Computed values

hybrid DFT (HSE06) predicts that P vacancy (V_P) near the heterojunction of pseudomorphic In₀.₅Ga₀.₅P with GaAs(001) (0.7 Å into the In0.5Ga0.5P from interface 1, at a site bonded to 3 Ga + 1 In) (remark: one site in one model; one charge is only metastable; includes a wider rearrangement of the stack; not converged with the cell's size; this method missed its lab check; includes rebonding) has a vertical charge transition level above the GaAs VBM (charge -2 → -3) of 1.62 eV, a structural relaxation energy after vertical charging, q = -2 to q = -3 of 0.36 eV, a vertical charge transition level above the GaAs VBM (charge -3 → -2) of 0.94 eV, a structural relaxation energy after vertical charging, q = -3 to q = -2 of 0.32 eV and a mass-weighted distortion ΔQ (-2/-3) of 5.9 amu^½ Å.